DFT results

r2SCAN run on V4MnFe3 (P4/mmm) finished: shear modulus = 93 GPa, Young's modulus (Y) = 224 GPa